DFT results

Calculations on an isolated Li atom dissolved in a-SiOₓ of composition x = 1.5 (+1 charge state, Fermi level at the middle of the gap, averaged over supercells using the most stable site in each) with HSE06 on r2SCAN geometries (remark: not checked against measurements; the glass is a bond-switching model) yield a solution energy relative to an isolated Li atom of -2.57 eV. Calculations on interstitial Mn in TiSi2 (Fddd) with PBEsol on r2SCAN geometries (remark: not checked against measurements) yield a Mn defect formation energy (reference: elemental bulk Mn) of 2.09 eV.